DFT results

Ag3Cu2Mg3 in C222 by PET-OMAD-S (machine-learned potential) -> heat of formation -0.10 eV per atom